BeB12C2 (R-3m); DFT (PBE); DOS within ~0.4 eV of EF: 0.198 states/eV per atom
AuAg2Cu2In7 (P2); DFT (PBEsol); DOS within ~0.4 eV of EF: 0.358 states/eV per atom
Sr3Hf2NbO9 (P4/mmm); SCAN; DOS within ~0.4 eV of EF: 0.156 states/eV per atom
SrCaNi5Zn5 (Cmm2), uniaxially strained by +3% along [100], zero transverse strain; DFT (PBE); DOS within ~0.4 eV of EF: 0.604 states/eV per atom; strain energy per atom: 4.897 meV atom⁻¹; applied uniaxial stress (σ > 0 for tension): 3.435 GPa
Mo9PtNiCu (P4mm), +1.6% biaxial strain in the (001) plane; DFT (PBEsol); DOS within ~0.4 eV of EF: 0.787 states/eV per atom; strain energy per atom: 4.259 meV atom⁻¹; average in-plane stress (σxx + σyy)/2 (tensile > 0): 2.603 GPa
Mo6Cu7 (R-3m), +3% biaxial strain in the (0001) plane; LDA (VWN); DOS within ~0.4 eV of EF: 0.836 states/eV per atom
MgCoO2 (Pmmm), +2% biaxial strain in the (100) plane, other dimensions held; DFT-LDA (remark: doubtful); DOS within ~0.4 eV of EF: 0.732 states/eV per atom
Mn7FeNi8 (Fmmm); revPBE; DOS within ~0.4 eV of EF: 0.787 states/eV per atom; spin polarisation near the Fermi level: -52.16 %; largest single-site spin moment (m_max): 3.541 μ_B
MnFe5Se6 (P-3m1); DFT-LDA; DOS within ~0.4 eV of EF: 1.066 states/eV per atom; spin polarisation near the Fermi level: -3.18 %; largest single-site spin moment (m_max): 2.445 μ_B
TiGeSi (P2), at 8 gigapascals; RPBE (remark: doubtful); DOS within ~0.4 eV of EF: 0.348 states/eV per atom
NbTi3O8 (C2/m), +2.4% biaxial strain in the (001) plane; DFT (PBEsol) (remark: doubtful); DOS within ~0.4 eV of EF: 0.370 states/eV per atom
Pb3SnNb2O9 (P4/mmm), on the lattice of Pb3SnTi2O9; vdW-DF-cx; DOS within ~0.4 eV of EF: 0.270 states/eV per atom
Pt4GeSi3 (Cmc2_1), (001) biaxial strain, ε = +1%; AM05; DOS within ~0.4 eV of EF: 0.263 states/eV per atom; strain energy per atom: 2.710 meV atom⁻¹; average in-plane stress (σxx + σyy)/2 (tensile > 0): 2.809 GPa
Ni2H (R-3m), antiferromagnetic order between adjacent (11-20) planes; DFT (PBE) (remark: doubtful); DOS within ~0.4 eV of EF: 1.056 states/eV per atom
Au2WS4 (Ima2); DFT-LDA; DOS within ~0.4 eV of EF: 0.465 states/eV per atom
β-pyrochlore KOs2O6; DFT (PBEsol); DOS within ~0.4 eV of EF: 0.584 states/eV per atom